crystal; space group; theory; result
triclinic Zn7Ga3; P-1; r²SCAN; "unscreened Drude plasma frequency ħω_p 8.14 eV; lowest principal unscreened plasma frequency 6.46 eV; ħω of the lowest plasmon 12.99 eV; localized surface plasmon resonance quality factor −ε1/ε2 at 633 nm 0.57; solar absorptance at zero transmittance 20 %; VLT (10 nm film) 9 %"
cubic Hf2Ni21B6; Fm-3m; r²SCAN; "unscreened Drude plasma frequency ħω_p 3.09 eV; ħω of the lowest plasmon 9.70 eV; localized surface plasmon resonance quality factor −ε1/ε2 at 633 nm 0.04; solar absorptance at zero transmittance 41 %; VLT (10 nm film) 24 %; average interband dielectric loss factor ε″ over the 800–2500 nm band 47"
tetragonal MgCoRh2; P4/mmm; r²SCAN; "unscreened Drude plasma frequency ħω_p 4.82 eV; lowest principal unscreened plasma frequency 4.08 eV; localized surface plasmon resonance quality factor −ε1/ε2 at 633 nm 0.22; solar absorptance at zero transmittance 36 %; VLT (10 nm film) 16 %; spectral extent of optical hyperbolicity 0.00 eV"
Zr5Sb3P; P63/mcm; r²SCAN; "unscreened Drude plasma frequency ħω_p 2.94 eV; lowest principal unscreened plasma frequency 2.68 eV; ħω of the lowest plasmon 18.16 eV; localized surface plasmon resonance quality factor −ε1/ε2 at 633 nm 0.09; solar absorptance at zero transmittance 43 %; VLT (10 nm film) 25 %"
tetragonal Sr2Cu3ZnSn4; P-4m2; r²SCAN; "unscreened Drude plasma frequency ħω_p 5.22 eV; lowest principal unscreened plasma frequency 3.89 eV; ħω of the lowest plasmon 12.10 eV; localized surface plasmon resonance quality factor −ε1/ε2 at 633 nm 0.17; solar absorptance at zero transmittance 40 %; VLT (10 nm film) 37 %"
YScPt4Al2; P-6m2; r²SCAN; "unscreened Drude plasma frequency ħω_p 4.60 eV; lowest principal unscreened plasma frequency 3.55 eV; ħω of the lowest plasmon 12.87 eV; localized surface plasmon resonance quality factor −ε1/ε2 at 633 nm 0.13; solar absorptance at zero transmittance 41 %; VLT (10 nm film) 35 %"
tetragonal SrPd2SiAs; I4mm; r²SCAN; "unscreened Drude plasma frequency ħω_p 4.59 eV; lowest principal unscreened plasma frequency 3.98 eV; ħω of the lowest plasmon 13.96 eV; localized surface plasmon resonance quality factor −ε1/ε2 at 633 nm 0.16; solar absorptance at zero transmittance 48 %; VLT (10 nm film) 46 %"
monoclinic Ag2Zn; C2/m; r²SCAN; "unscreened Drude plasma frequency ħω_p 8.10 eV; lowest principal unscreened plasma frequency 7.77 eV; localized surface plasmon resonance quality factor −ε1/ε2 at 633 nm 3.4; solar absorptance at zero transmittance 15 %; VLT (10 nm film) 43 %; spectral extent of optical hyperbolicity 0.00 eV"
Ba2Au6AlSi; Immm; r²SCAN; "unscreened Drude plasma frequency ħω_p 4.42 eV; lowest principal unscreened plasma frequency 4.36 eV; ħω of the lowest plasmon 10.26 eV; localized surface plasmon resonance quality factor −ε1/ε2 at 633 nm 0.34; solar absorptance at zero transmittance 41 %; VLT (10 nm film) 42 %"
cubic SrRhGe; P2_13; r²SCAN; "unscreened Drude plasma frequency ħω_p 3.53 eV; ħω of the lowest plasmon 11.66 eV; localized surface plasmon resonance quality factor −ε1/ε2 at 633 nm 0.09; solar absorptance at zero transmittance 47 %; VLT (10 nm film) 29 %; average interband dielectric loss factor ε″ over the 800–2500 nm band 17"
Ba2RhCu; P63/mmc; r²SCAN+rVV10; "unscreened Drude plasma frequency ħω_p 2.02 eV; lowest principal unscreened plasma frequency 1.76 eV; ħω of the lowest plasmon 7.56 eV; solar absorptance at zero transmittance 52 %; VLT (10 nm film) 33 %; spectral extent of optical hyperbolicity 0.00 eV"
rhombohedral Y8C3Se3S; R-3m; r²SCAN; "unscreened Drude plasma frequency ħω_p 2.56 eV; lowest principal unscreened plasma frequency 2.11 eV; ħω of the lowest plasmon 16.49 eV; solar absorptance at zero transmittance 66 %; VLT (10 nm film) 48 %; spectral extent of optical hyperbolicity 0.00 eV"